DFT results

When conduction electrons in Mo3Te2Se2S2 in P3m1, no. 156 is calculated with r2SCAN with spin–orbit coupling (remark: The undoped crystal's own electrons and holes change the coefficient by 10 μV/K or more up to 10²⁰ per cm³ at 300 K, up to 10²⁰ at 600 K and up to 10²⁰ at 900 K, and the second set's often at heavier doping and lower temperature too. Those values, of which some even have their sign reversed, hang on the overlap, and on giving electrons and holes the same relaxation time. r2SCAN can close a real gap. HSE06 gives these bands no gap), the max. power factor/τ (T = 300 K) is 1.5 ×10¹⁰ W/(m K² s), the max. power factor/τ (T = 600 K) is 3.0 ×10¹⁰ W/(m K² s) and the max. power factor/τ (T = 900 K) is 3.8 ×10¹⁰ W/(m K² s).

When electrons in GeAs4Se7 in P-3m1 is calculated with HSE06 with spin–orbit coupling, the max. power factor/τ (Seebeck magnitude ≥ 100 μV/K, T = 300 K) is 2.2 ×10¹⁰ W/(m K² s).

We ran r2SCAN with spin–orbit coupling on free holes in magnetoplumbite-type strontium hexaluminate and found that its max. power factor/τ (T = 300 K) is 4.4 ×10¹⁰ W/(m K² s), its max. power factor/τ (T = 600 K) is 5.9 ×10¹⁰ W/(m K² s) and its max. power factor/τ (T = 900 K) is 6.5 ×10¹⁰ W/(m K² s).

When free holes in AgCu2SbSe4 in I-42m, no. 121 is calculated with HSE06 with spin–orbit coupling, the max. power factor/τ (Seebeck magnitude ≥ 100 μV/K, T = 300 K) is 6.9 ×10¹⁰ W/(m K² s) and the max. power factor/τ (Seebeck magnitude ≥ 100 μV/K, T = 600 K) is 33 ×10¹⁰ W/(m K² s).